r2SCAN-D4//ωB97X-D3(BJ) predicts that the gas-phase dissociative electron attachment e⁻ + TaF3(NH2) → TaF3⁻ + NH2 (remark: not checked against measurements) has a reaction threshold energy from thermochemistry at 0 K of 3.08 eV.
RPBE + a wind-force scattering model predicts that the exchange of a host Nb atom with a neighboring Nb vacancy in cubic Nb3Al [Pm-3n] (hop length 2.59 Å, hop vector (0.5, 0, 0) in units of the lattice vectors a, b, c) (remark: the same calculation in r2SCAN missed its lab check; the lattice has imaginary phonons in one or more functionals; the calculated sign isn't robust; its sign is often wrong in transition metals) has a wind effective charge–resistivity product K for current along the hop direction (negative if the atom is pushed with the electrons) of -42 μΩ cm.
rev-vdW-DF2 predicts that the reaction RhCl(PF3)* → RhCl* + PF3* on Si-terminated MnP-type RhSi(011) (axes b < a < c) (remark: this method puts whole depositions too far uphill) has a reaction energy relative to isolated adsorbed species, without coadsorbate interactions of 0.52 eV.
HISS gives O-site vacancy in the amorphous phase of Ga2O3 (Fermi energy at EC, chemical potential set by ½O2) (remark: a learned potential made the glass; not checked against measurements) a standard deviation over samples of the formation energy at the most stable site, charge +2 of 0.44 eV and a standard deviation over samples of the formation energy at the most stable site, charge 0 of 0.22 eV.
PBEsol predicts that a single nickel adatom on the clean (100) surface of germanium with a p(2×2) buckled-dimer reconstruction (including reactions with the surface) (remark: the same calculation in r2SCAN+rVV10 missed its lab check; an atom lies within the surface; it reacts with the surface, and a lower structure may well be missing) has an Eb = E_slab + E_atom − E_slab+atom of 4.81 eV.
harmonic transition-state theory on optB88-vdW//rev-vdW-DF2 predicts that CH3O* dissociation to HCHO* + H* at the (111) surface of molybdenum (remark: the same calculation in rev-vdW-DF2 missed its lab check on barriers) has a log10(k1/s⁻¹), forward step, T = 200 °C of 6.0, a log10(k1/s⁻¹), forward step, T = 300 °C of 7.0, a log10(k1/s⁻¹), forward step, T = 400 °C of 7.8 and a 300 °C reverse rate constant per site at unit coverages, log10(k/s⁻¹) of 5.6.
r2SCAN+rVV10 gives one NO molecule in non-crystalline SiC hydrogenated to 42 at.% H (cell formula Si40C44H60) (at the transition state in the bottleneck of one simulation cell, centered 1.58 Å from the nearest atom of the unperturbed glass, shortest contact N···H 1.41 Å) (remark: the glass is a bond-switching model; the search can miss sites where the gas takes an electron or reacts; for the intact gas, which may also react with the glass; what the saddle joins is unconfirmed; the gas is partly an ion, which semilocal DFT favours; the top is approximate, as no saddle converged) a harmonic wavenumber ν̃ of the highest-frequency guest mode in a rigid glass matrix of 1680 cm⁻¹, an ω_harm of the guest (2nd highest mode, fixed host) of 470 cm⁻¹, a 3rd highest harmonic frequency from the guest-only partial Hessian of 230 cm⁻¹, a 4th largest harmonic wavenumber of the guest species with the host immobilized of 190 cm⁻¹ and a 5th largest harmonic wavenumber of the guest species with the host immobilized of 160 cm⁻¹.
rev-vdW-DF2 predicts that the dissociation of adsorbed CH3NCH into adsorbed CH3NC and adsorbed H on the Ru/Si-terminated (110) surface of CsCl-type RuSi (remark: this method missed its lab check) has an energy barrier for the surface reaction from the adsorbed initial state of 0.98 eV.
r2SCAN ΔSCF gives a Ga atom (with a share of the trapped electrons; neighbours O at 1.82, 1.91 and 1.92 Å; nearest metal Zn at 2.34 Å; 4.51 Å from the defect) at interstitial H (charge -1; as a hydroxyl; nearest metals Ga at 2.4 Å, Zn at 2.5 Å, Ga at 2.5 Å, Zn at 2.7 Å and Zn at 2.8 Å) in a-InGaZnO4 (cooling rate 3 K/ps) (remark: not checked against measurements; a learned potential made the glass; it may ionize in a larger cell; metals trap two of the electrons, and in HSE06 such forms are almost never as stable as charge +1; includes a lasting rearrangement of the glass; without the cell's charged background, about 0.2 eV higher per unit of positive charge) a core-electron binding energy shift ΔCEBE of Ga 2p from the Ga mean in the defect-free film of -1.09 eV.
optB88-vdW//rev-vdW-DF2 predicts that CH3 adsorbed on Ni-terminated δ-Ni2Si(100) (axes b < a < c) (remark: the same calculation in rev-vdW-DF2 missed its lab check) has an adsorption energy, with more negative values meaning stronger binding of -2.11 eV and a formation energy referenced to gas-phase CH4 and H2 of 0.31 eV.
r2SCAN + transition-state theory with a kT/h prefactor predicts that V_O defect in the interface region of a-Al2O3 on a-In3GaZn2O8 (2.2 Å into the amorphous Al2O3 from interface 1, total charge +1, reaction: H in the O vacancy → the vacancy + H on a nearby anion) (remark: one path at one site in one model; an end point may not be fully relaxed; more than one step, with one saddle converged; the products have a lower arrangement; not checked against measurements) has a log10(k_rev/s⁻¹) with zero-point energy correction at 125 °C of -12.9 and a log10(k_rev/s⁻¹) with zero-point energy correction at 400 °C of -2.1.
r2SCAN with HSE06 band edges gives Cu_i in tetragonal PbTiO3 (remark: a lower state may be missing; a further charge may be stable) a q_max (stable charge states) of 3 e and a lowest charge state that is stable of 0.00 e.
transition-state theory on ωB97M(2)//PBE0-D3(BJ) predicts that the gas-phase reaction InH2(NHtBu) → InH2(NH2) + Me2C=CH2 (remark: not checked against measurements) has a decadic logarithm of k∞ in s⁻¹ at a temperature of 200 °C of -18.5, a decadic logarithm of k∞ in s⁻¹ at a temperature of 300 °C of -12.9 and a decadic logarithm of k∞ in s⁻¹ at a temperature of 400 °C of -8.9.
LC-ωPBE predicts that a Si dangling bond (backed by two O and one Si) near the interface of SiO2 on Si(111) (1.4 Å into the amorphous SiO2 from interface 1, total charge 0, reaction: Si• + NH3 → Si-NH2 + H) (remark: one path at one site in one model; the released atom ends up bonded, not free; an end point may not be fully relaxed; not checked against measurements) has an energy of the reaction-path starting point relative to the neutral dangling bond and NH3 at infinite separation of 0.24 eV.
RPBE + harmonic transition-state theory on rescaled r2SCAN geometries and vibrations gives C migration by the interstitial mechanism in RuAl [Pm-3m] (under 1 bar each of CH4 and H2, as if the solution stayed dilute and no compound formed) (remark: not checked against measurements) a common logarithm of the permeability coefficient in atoms per metre per second at 100 °C of -23.4, a common logarithm of the permeability coefficient in atoms per metre per second at 400 °C of -0.5 and a common logarithm of the permeability coefficient in atoms per metre per second at 800 °C of 10.4.
scalar-relativistic LDA predicts that an isolated C⁰–Sr⁰ atom pair (for the lowest-energy unrestricted determinant found) (remark: unlike r2SCAN's) has a difference between the numbers of majority- and minority-spin electrons at 2 Å of 2.
DD-r2SCAN gives V_Si in low quartz (SiO2) (total spin moment of 0 μB in the 0 charge state and 1 μB in the -1 charge state, with a metastable structure in the 0 charge state) (remark: may be a broken-symmetry spin state; one charge is never the lowest (negative U); one vibration describes it poorly; the carrier changes its orbital on the way; such barriers missed their lab check, and real ones can be far lower) a nonradiative hole capture barrier in the Marcus approximation, charge state -1 before capture of 1.02 eV.
rev-vdW-DF2 predicts that CH3-covered Al-terminated θ-CuAl2(001) (A = 1.46 nm²) (remark: not checked against measurements; at best metastable in rev-vdW-DF2; may be far too high, as forms that rebuild the surface were set aside) has an adsorption energy per adsorbate averaged over the adlayer, 10.9 per square nanometre, negative if bound of -1.79 eV.
HSE06 predicts that intact Si–Si bond close to the Si4O5N2/Si(001) interface (0.1 Å into the amorphous Si4O5N2 from interface 2, total charge 0, reaction: among the atoms of Si-Si + H2O, a step that breaks Si-Si and O-H and forms Si-H, Si-O and Si-H) (remark: one path at one site in one model; a more direct path may be much lower; not checked against measurements) has an ETS − E(site⁰) − E(H2O, gas) of 2.50 eV.
HSE06 on r2SCAN geometries predicts that an interstitial Ir atom in amorphous hydrogenated silicon nitride, a-SiN:H, containing 20 at.% H (q = 0, average of the lowest-energy sites of the cells) (remark: not checked against measurements; the glass is a bond-switching model) has a solution energy relative to a free Ir atom of -4.94 eV.
r2SCAN predicts that Cu_Sn in rutile SnO2 [P4_2/mnm] (minimum-energy configuration at every charge state) (remark: the spin is unsure; the supercell may bias an open shell's anisotropy; not checked against measurements) has a slope of the defect formation energy versus biaxial strain in the (001) plane (tensile positive) for charge state 0 of 50 meV/% and a strain derivative of the defect formation energy under uniaxial tension along [100], charge state 0 of 10 meV/%.
optB88-vdW//rev-vdW-DF2 predicts that the reaction Ru(EtCp)2(g) + 37/3 O3(g) → Ru(s) + 14 CO2(g) + 9 H2O(g) (remark: this method missed its lab check, putting depositions too far uphill) has a ZPE-uncorrected reaction energy (electronic energies only) of -92.97 eV, a ΔrG at 200 °C, pi = 1 bar for every gas of -98.96 eV, a ΔrG at 300 °C, pi = 1 bar for every gas of -100.32 eV and a ΔrG at 400 °C, pi = 1 bar for every gas of -101.65 eV.
transition-state theory on ωB97M-V//r2SCAN+rVV10 gives the reaction [C2H3O2]* + Hf(OiPr)4 → OiPr* + [C2H3O2]Hf(OiPr)3 (Hf(OiPr)4 = tetraisopropoxohafnium) at a full inhibitor layer of acetic acid (bound by AcOH + NH2* → C2H3O2* + NH3; 4.3 per nm²) on a-Si3N4 surface bearing 4.3 NH2 groups and 4.3 NH groups per nm² (10 Pa gas pressure, 1.16 nm² cell) (remark: not checked against measurements; crowded by its periodic images; its edge-sharing tetrahedra may be unusually reactive; one patch of a glass that a learned potential made; the slab has a lower form; with estimated vibrations) a lg(r_net / s⁻¹) per site, competing pathways excluded, T = 150 °C of -18.7, a lg(r_net / s⁻¹) per site, competing pathways excluded, T = 250 °C of -16.4 and a lg(r_net / s⁻¹) per site, competing pathways excluded, T = 350 °C of -14.9.
transition-state theory on rev-vdW-DF2//r2SCAN+rVV10 (no better than guessing on published processes) predicts that the initial uptake of tetrakis(dimethylamido)hafnium after the inhibitor 3-hexyne (100 Pa; a layer with a one-molecule gap in each cell wherever it stays) on bare W(110) versus amorphous HfO2 with 6.7 OH per nm² (precursor at 10 Pa) (remark: this method missed its lab check on sticking probabilities; first steps on ideal surfaces, not a film's selectivity; one patch of a glass that a learned potential made; this approach missed its lab check on selectivity; uptake on W(110) is rough) has a base-10 logarithm of the uptake rate on W(110) relative to HfO2 at 150 °C of -10.4, a base-10 logarithm of the uptake rate on W(110) relative to HfO2 at 250 °C of -10.5 and a base-10 logarithm of the uptake rate on W(110) relative to HfO2 at 350 °C of -10.3.
r2SCAN+rVV10//rev-vdW-DF2 gives CH3NCH2* dissociation to CH2NCH2* + H* at the (111) surface of iridium (remark: not checked against measurements) a reaction energy relative to isolated adsorbed species, without coadsorbate interactions of 0.10 eV.
ωB97X-D3(BJ) gives gaseous MoCl(NMe2) (name: chloro(dimethylamido)molybdenum) a zero-point energy EZP of 2.262 eV.
ωB97M-V//r2SCAN+rVV10 predicts that clean p(2×2) Si(100) with tilted (buckled) surface dimers and adsorbed NF3 (intact molecule, surface coverage 0.85 nm^-2) (remark: the same calculation in r2SCAN+rVV10 missed its lab check; at best metastable, as a reacted form is lower in r2SCAN+rVV10) has an Ead (negative values indicate attraction to the surface) of -0.34 eV.
DD-r2SCAN gives C on Al's site next to C on Al's site in α-Al2O3 [R-3c] (in its lowest form at each charge) (remark: the supercell may bias an open shell's anisotropy; not checked against measurements) a lowest eigenvalue of the elastic dipole tensor in charge state +3, with the Fermi level at the VBM (positive for lattice expansion) of -11.9 eV, a middle eigenvalue of the elastic dipole tensor, charge state +3, EF at the valence band maximum (positive for lattice expansion) of -5.8 eV and a largest principal value of the elastic dipole tensor in charge state +3 with the Fermi level at the VBM (positive for lattice expansion) of 38.7 eV.
a collision-limit estimate on PBE0-D3(BJ) gives the gas-phase reaction VPhCl3 → VCl3 + Ph (remark: not checked against measurements) a log10 of the upper limit to the high-pressure-limit rate constant (s⁻¹) at 200 °C of -4.2, a log10 of the upper limit to the high-pressure-limit rate constant (s⁻¹) at 300 °C of -0.2 and a log10 of the upper limit to the high-pressure-limit rate constant (s⁻¹) at 400 °C of 2.6.
r2SCAN+rVV10 predicts that the reaction MoCl5 → MoCl4* + Cl* (dissociative adsorption) on bare Al(111) facet (surface supercell of 1.10 nm²) has a TS bond length of the Mo–Cl bond that is cleaved of 3.56 Å and a lower bound on the TS imaginary frequency of 56 cm⁻¹.
HISS predicts that O vacancy with added S near the amorphous HfO2/amorphous In2O3 interface (a-HfO2 side of interface 1, d = 2.0 Å) (remark: one site in one model; a lower structure may be missing; not checked against measurements) has a detachment energy of sulfur as a free atom when the Fermi level lies at the valence band edge of amorphous In2O3 of 7.55 eV and a S binding energy with EF at midgap of a-In2O3 (free-atom reference, positive = bound) of 4.59 eV.
RPBE on rescaled rev-vdW-DF2 geometries gives a single O-for-Ni substitution 4.2 Å under the mixed Al–Ni termination of NiAl(110) (O shifts off the site during geometry optimization) (remark: the same calculation in rev-vdW-DF2 missed its lab check on pure metals) a formation energy of substitutional O from gaseous H2O, yielding H2 gas and ferromagnetic bulk Ni of 1.70 eV.